With GGA-PBEsol, we obtain for a (0 1 0) slab of orthorhombic AuS2ScSeSn (space group Cmcm) (7.0 Å thick film) an ionization potential of 5.28 eV.